First-principles data

Within PBEsol on HSE06 geometries, C replacing B complexed with a B vacancy (CB–VB) in h-boron nitride (at the measured lattice, charge 0, spin 1, about Cs symmetry, nucleus: B with 3 N at 1.40 to 1.45 Å, 1.4 Å from the atom with the most spin) (remark: not fully relaxed) is found to have an isotropic ¹¹B hyperfine coupling constant of -2.92 MHz, an axial part b of the boron-11 hyperfine tensor (where A∥ = a + 2b) of 3.18 MHz, a ¹¹B nuclear quadrupole coupling eQV_zz/h of 3.23 MHz and a Voronoi atomic spin population ρ of 0.010 electrons.